Formula & Symmetry & System & Method & Remark & Result \\
\hline
Co5Ta3 & No. 65 & uniaxial [010] strain of -3.6%, laterally clamped & EAM (force field) & doubtful: it relaxed to a cell whose proportions differ from the given one's by over 8% & energy relative to the unstrained structure 13.32 meV per atom; tension-positive uniaxial stress -9.610 GPa \\
CdCu2GeTe4 & No. 121 & under uniaxial strain of -1% in the [001] direction & PET-OMat-S (machine-learned potential) & - & energy relative to the unstrained structure 0.266 meV per atom; tension-positive uniaxial stress -0.294 GPa \\
Sr6Pt2Au & P-31m & +2.4% biaxial strain in the (0001) plane, other dimensions held & MS-PBEl & - & energy relative to the unstrained structure 7.501 meV per atom; mean in-plane stress σ_∥ (positive = tensile) 1.270 GPa \\
InCuTiCl6 & P312 & +1.5% biaxial strain in the (0001) plane & DFT-r2SCAN & - & energy relative to the unstrained structure 1.265 meV per atom; mean in-plane stress σ_∥ (positive = tensile) 0.573 GPa \\
BaGe4O9 & P321 & +0.8% biaxial strain in the (11-20) plane & DFT-r2SCAN & - & energy relative to the unstrained structure 0.941 meV per atom; mean in-plane stress σ_∥ (positive = tensile) 1.408 GPa \\
B20 CoSi & - & (110) in-plane biaxial strain of +1.5% & DFT-r2SCAN & - & energy relative to the unstrained structure 6.490 meV per atom; mean in-plane stress σ_∥ (positive = tensile) 6.568 GPa \\
In6S7 & P21/m & -1.5% biaxial strain in the (001) plane & DFT-PBEsol & - & energy relative to the unstrained structure 2.895 meV per atom; mean in-plane stress σ_∥ (positive = tensile) -1.373 GPa \\
Mo3Te4 & R-3 & +0.8% biaxial strain in the (11-20) plane & DFT-r2SCAN & - & energy relative to the unstrained structure 0.471 meV per atom; mean in-plane stress σ_∥ (positive = tensile) 0.382 GPa \\
hcp Co & - & under uniaxial strain of -0.8% in the [1-100] direction & MACE-MPA-0 (machine-learned potential) & - & energy relative to the unstrained structure 0.547 meV per atom; tension-positive uniaxial stress -2.029 GPa \\
Co6Sn5Al & Cmmm & +1.2% biaxial strain in the (010) plane & MACE-MPA-0 (machine-learned potential) & - & energy relative to the unstrained structure 1.792 meV per atom; mean in-plane stress σ_∥ (positive = tensile) 1.549 GPa \\
W5MoNb & No. 8 & (001) in-plane biaxial strain of -3% & MACE-MPA-0 (machine-learned potential) & - & energy relative to the unstrained structure 47.25 meV per atom; mean in-plane stress σ_∥ (positive = tensile) -15.95 GPa \\
La2Mo2C3 & C2/m & +3% biaxial strain in the (100) plane, other dimensions held & optB88-vdW & - & energy relative to the unstrained structure 23.59 meV per atom; mean in-plane stress σ_∥ (positive = tensile) 6.767 GPa \\